Computed values

a collision-limit estimate on PBE0-D3(BJ) run on gas-phase reaction Zn(NH2)2 → Zn(NH2) + NH2 (remark: not checked against measurements) finished: upper bound on log10(k∞/s⁻¹) at 200 °C = -19.9, upper bound on log10(k∞/s⁻¹) at 300 °C = -13.3, upper bound on log10(k∞/s⁻¹) at 400 °C = -8.7
r2SCAN run on fcc Cu Σ11 (113)[11̄0] symmetric tilt GB with S at the boundary, solute in place of Cu, solute density per area 1.18 nm⁻² finished: nearest-neighbor S-Cu distance (shortest) = 2.38 Å, Bader partial charge on the S solute = -0.76 e, grain boundary expansion relative to the clean boundary, measured along the boundary normal = 0.03 Å
B3LYP-D4/C-PCM run on the intermediate in the aqueous cleavage of the Si-H bond of Si(OSiH3)3-H (a cluster model of silicon's native oxide) by two HF, 3 further explicit waters, etchant at 1 mol/L, its parts already together, associative path; at this point: adduct finished: d(Si–H) for the bond to the leaving group = 1.473 Å, silicon–fluorine distance in the new bond = 1.757 Å, bond angle between the newly attached and departing groups = 89 degrees
r2SCAN ΔSCF on r2SCAN+rVV10 geometries run on α-cristobalite SiO₂(101) slab with single (Q3) silanols at a coverage of 4.9 nm⁻², surface O atom (bonded to H and Si, and to In of the adsorbate; donating an H bond to O; level with the adsorbate-free surface's top heavy atom) beside intact adsorbed InEt3, 0.61 nm⁻² coverage (remark: its lab check passed, but had no case like this) finished: O 1s XPS binding energy referred to the vacuum level of the surface before adsorption and calibrated to a single measured peak = 538.64 eV, oxygen 1s core-electron binding energy shift (ΔCEBE) from the same level in the substrate = 0.67 eV, O 1s initial-state shift vs. the substrate line = 0.56 eV, O 1s XPS shift due to final-state effects, measured from the substrate's own peak = 0.11 eV
LAK on r2SCAN geometries run on a-InGaZnO (In:Ga:Zn = 2:1:3), Ga atom (bonded to 5 O at 1.86 to 2.33 Å), defect-free, melt-quenched sample 1 (remark: such values missed their lab check; a learned potential made the glass) finished: NQCC C_Q for Ga-71 = -16.7 MHz
r2SCAN run on amorphous InGaZnO4, O atom (bonded to 1 In, 2 Ga and 1 Zn; 2.75 Å from the defect) at interstitial H (charge -1; as H on metal; nearest metals Ga at 1.6 Å, Ga at 2.6 Å, In at 2.7 Å, Zn at 2.9 Å and Ga at 3.0 Å) (remark: not checked against measurements; a learned potential made the glass; usually not the lowest form at this charge; without the cell's charged background, about 0.2 eV higher per unit of positive charge; with the core hole its sign may differ) finished: O 1s binding energy shift without final-state effects, relative to the O average in the defect-free film = 0.37 eV, ΔE_B(O 1s, initial state) with respect to the same site in the defect-free cell = -0.11 eV
HSE06 run on wurtzite Al0.67Sc0.33N with Lu on 8.33% of the cation sites, stress-free, one quasi-random Al28Sc16Lu4N48 cell (remark: the same calculation in r2SCAN+rVV10 missed its lab check) finished: piezoelectric coupling coefficient k_t^2 = 23.7 %
HSE06 + Boltzmann transport with a constant mean free path run on LaRuGe₃ (I4mm, tetragonal), r2SCAN lattice parameters and atomic positions (remark: the same calculation in r2SCAN missed its lab check) finished: Hall carrier density at 295 K from the absolute value of the average Hall coefficient = 7.64 ×10²² cm⁻³, Hall mobility μ_H at 295 K per nanometer of mean free path = 0.430 cm²/(V s)
LAK + defect scattering theory run on CoSi₂ (Fm3̄m, cubic), Sb at the Co position (remark: not checked against measurements) finished: specific residual resistivity (dilute limit) = 6.92 μΩ cm per at.%
r2SCAN run on Si (Fd3̄m, cubic), tensile axis ∥ [210], all other σ_ij = 0 finished: transverse strain ε_⊥ orthogonal to [001] and the load under an applied tensile strain of 15% = -1.0 %, transverse strain ε_⊥ orthogonal to [001] and the load under an applied tensile strain of 17.5% = -1.0 %, transverse strain ε_⊥ orthogonal to [001] and the load under an applied tensile strain of 20% = -0.9 %, transverse strain ε_⊥ orthogonal to [001] and the load under an applied tensile strain of 22.5% = -0.9 %, transverse strain ε_⊥ orthogonal to [001] and the load under an applied tensile strain of 25% = -1.0 %
r2SCAN run on non-crystalline Ga₂O₃, Ga atom (neighbours O at 1.85, 1.91 and 1.94 Å; H at 1.58 Å; nearest metal Ga at 2.69 Å; 1.58 Å from the defect) at interstitial H (charge -1; as H on metal; nearest metals Ga at 1.6 Å, Ga at 2.1 Å, Ga at 2.8 Å, Ga at 2.8 Å and Ga at 3.5 Å) (remark: not checked against measurements; a learned potential made the glass; usually not the lowest form at this charge; without the cell's charged background, about 0.2 eV higher per unit of positive charge; with the core hole its sign may differ) finished: Ga 1s binding energy shift without final-state effects, relative to the Ga average in the defect-free film = 0.08 eV, ΔE_B(Ga 1s, initial state) with respect to the same site in the defect-free cell = -0.03 eV
detailed balance with unit sticking on r2SCAN+rVV10//rev-vdW-DF2 run on Zn(C₂H₅)₂ on the (111) surface of nickel (remark: the same calculation in rev-vdW-DF2 missed its lab check on binding energies; some starts fell apart, so it may be short-lived) finished: log10 of the desorption rate constant in s⁻¹ at 200 °C = 1.1, log10 of the desorption rate constant in s⁻¹ at 300 °C = 3.8, log10 of the desorption rate constant in s⁻¹ at 400 °C = 5.7
optB88-vdW on rev-vdW-DF2 geometries run on bare Mo(110) substrate, ordered monolayer of the thiol C4H10S (R-SH → RS* + ½ H2, R = butyl), 4.77 molecules per square nanometre, with 1 in the computational cell (remark: not checked against measurements) finished: SAM formation energy per molecule vs the unfunctionalized surface and gas-phase precursor (negative if exothermic) = -2.71 eV
r2SCAN+rVV10 run on a shorted capacitor of wurtzite Al0.67Sc0.33N (0001) between Ti(0001) electrodes, 8 cation planes thick, ordered alloy with zigzag chains of the rarer cation, hcp Ti strained to fit the film, single domain, at the interface that the polarization points away from (remark: not checked against measurements; an electrode reconstructed; an interface reacted) finished: d_int (last cation plane of the film to first plane of the electrode) = 2.44 Å, buckling Δz of the first electrode plane = 1.85 Å, electrode Bader charge (half nearest the interface) = 20.48 e/nm², average net charge on the film's outermost nitrogen atoms from Bader analysis = -1.81 e, largest outward offset of the film's N from its terminal cation layer = 3.19 Å
rev-vdW-DF2 run on HCl adsorbed on TiN(111), with a full layer of NH in the places of the next N, coverage 1.08 per nm², reacted: split into Cl (unbound) and H (on N), 1 Cl-H bond opened (remark: not checked against measurements; an idealized termination; other products may be lower) finished: energy of reactive adsorption from the gas phase, negative for exothermic adsorption = -0.68 eV
ωB97X-D3(BJ) run on gaseous V(OMe)2, name: dimethoxovanadium finished: distance from central V to ligand O = 1.781 Å, ∠O–V–O = 179 degrees
PBE0-D3(BJ) run on gaseous BMe2(acac), acac: acetylacetonato finished: dipole moment μ = 4.62 D, HOMO energy level = -6.75 eV, theoretical E_LUMO − E_HOMO = 4.92 eV, ZPE correction to the electronic energy = 504.8 kJ mol⁻¹, entropy at 298 K and standard pressure = 435 J/(mol K), harmonic wavenumber of the most intense infrared absorption = 1593 cm-1
r2SCAN+rVV10 run on fluorinated (0001)-oriented alpha-phase Al₂O₃, fluorine areal density 15.3×10¹⁴ cm⁻², ligand transfer F* + BCl3 → Cl* + BFCl2, which hands Cl to a top Al atom (originally bonded to 3 O and 3 F; already with 2 Cl in place of as many F), lateral cell area of 1.37 nm² (remark: this method missed its lab check on barriers; a lower path may exist; a surface atom is also pulled from its site) finished: intrinsic activation energy (relative to the adsorbed reactant) = 2.07 eV, TS energy relative to separated reactants = 1.74 eV, reverse barrier from the adsorbed products = 0.54 eV, overall barrier height with desorption, max(E_j − E_i) for state j after state i = 2.07 eV
LAK on r2SCAN geometries run on amorphous indium gallium oxide with an atomic In:Ga ratio of 3:1, O atom (bonded to 3 In and 1 Ga; to 2 In and 1 Ga without the defect; 3.60 Å from the defect) at an O vacancy holding one H (charge -1; as H on metal; the missing O was bonded to 4 In; nearest metals Ga at 1.6 Å, In at 2.2 Å, In at 2.3 Å, In at 2.6 Å and In at 3.7 Å) (remark: such values missed their lab check; a learned potential made the glass; it may ionize in a larger cell; metals trap two of the electrons, and in HSE06 such forms are almost never as stable as charge +1) finished: C_Q (e²qQ/h) of ¹⁷O = -2.08 MHz
HSE06 run on near-interfacial (V_O + N) defect in the a-Al₂O₃/bixbyite In₂O₃(001) heterostructure, z = 0.1 Å into amorphous Al₂O₃, with z = 0 at interface 1 (remark: one site in one model) finished: net spin moment of the cell at charge 0 = 1 μB, nearest-neighbor distance of the N atom, to Al, charge state 0 = 1.846 Å, Q(N) from IAO analysis, charge state 0 = -0.80 e, highest Hirshfeld atomic spin density, on N, q = 0 = 0.61 μB
HSE06-D3(BJ)//r2SCAN+rVV10 run on aminated m-HfO₂(001) with 3.8 bridging NH₂ and 3.8 bridging OH per nm², etch step *Hf + *OH + HCl(g) → *Hf-Cl + H2O(g) (HCl turning OH into H2O), lateral cell area of 1.06 nm² (remark: not checked against measurements; other bonds change too; the surface is metastable, as it has a lower form) finished: reverse barrier from the adsorbed products = 1.28 eV, overall barrier height with desorption, max(E_j − E_i) for state j after state i = 2.07 eV
ωB97X-D3(BJ) run on transition state of the gas-phase ligand exchange Cu(iPr-amd) + SiH3N(CH3)2 → Cu(N(CH3)2) + SiH3N(C(CH3)(NCH(CH3)2))(CH(CH3)2), singlet path, step 1 of 2; iPr-amd: N,N'-diisopropylacetamidinate finished: Si-N internuclear distance for the bond formed in going from reactants to products = 2.39 Å, Si–N Mayer BO (bond made in the reaction) = 0.34
r2SCAN run on amorphous In-Ga oxide (In:Ga = 1:1), O atom (bonded to 1 In and 2 Ga; 3.92 Å from the defect) at interstitial H (charge -1; as a hydroxyl; nearest metals Ga at 2.3 Å, In at 2.5 Å, In at 2.8 Å, In at 3.1 Å and In at 3.4 Å) (remark: not checked against measurements; a learned potential made the glass; metals trap two of the electrons, and in HSE06 such forms are almost never as stable as charge +1; includes a lasting rearrangement of the glass; without the cell's charged background, about 0.2 eV higher per unit of positive charge; with the core hole its sign may differ) finished: O 1s binding energy shift without final-state effects, relative to the O average in the defect-free film = 0.53 eV, ΔE_B(O 1s, initial state) with respect to the same site in the defect-free cell = 0.13 eV
PBE0-D3(BJ)//ωB97X-D3(BJ) run on gas-phase dissociation TaCl4(SMe) → TaCl3(SMe) + Cl (remark: not checked against measurements) finished: energy required to break the bond at T = 0 K = 3.62 eV